Computed values

We ran r²SCAN on HSE06 geometries on Ca on Al's site next to F on O's site in alpha-Al2O3 (R-3c) (charge -1, spin 1/2, about C1 symmetry, nucleus: O with 4 Al at 1.82 to 2.04 Å, 2.03 Å from the atom with the most spin) (remark: this charge is never the stable one) and found that its electric quadrupole interaction constant eQV_zz/h of O-17 is 2.34 MHz and its atomic spin population (Voronoi partitioning) is 0.099 electrons. When a Si–Si defect pair (Si_Hf–Si_Hf) in polar orthorhombic hafnium dioxide (Pca2₁) (charge -1, spin 1/2, about C1 symmetry, nucleus: O with 1 Si at 1.65 Å and 2 Hf at 2.19 to 2.21 Å, 1.65 Å from the atom with the most spin) is calculated with r²SCAN on HSE06 geometries (remark: this charge is never the stable one; the electron may be partly the host's own), the electric quadrupole interaction constant eQV_zz/h of O-17 is 3.12 MHz and the atomic spin population (Voronoi partitioning) is 0.071 electrons. We ran r²SCAN on HSE06 geometries on Ir on Zr's site in monoclinic ZrO2 (P21/c) (charge -2, spin 1/2, about C1 symmetry, nucleus: O with 3 Zr at 2.05 to 2.14 Å, 3.11 Å from the atom with the most spin) (remark: this charge is never the stable one) and found that its electric quadrupole interaction constant eQV_zz/h of O-17 is -0.82 MHz and its atomic spin population (Voronoi partitioning) is 0.005 electrons.